Calculations on Fe2GaO4 [Imma] (+1% biaxial strain in the (100) plane) with GGA-PBEsol yield a volume of 10.4 Å³/atom.
Calculations on Ni$_{3}$Au$_{2}$Cd$_{3}$ [Pmmm] (ε$_{biax}$ = +0.8% in the (001) plane) with r²SCAN yield a volume of 15.6 Å³/atom.